How well do first-principles methods describe Tl5Se2Br (I4/mcm)?

Formation energy
- calculated, r2SCAN: -0.589 eV/atom
- calculated, r²SCAN+rVV10: -0.572 eV/atom
- calculated, HSE06+D3: -0.509 eV/atom
- lab: -384.3 kJ/mol, or -0.4979 eV/atom (formation enthalpy, 298 K, EMF)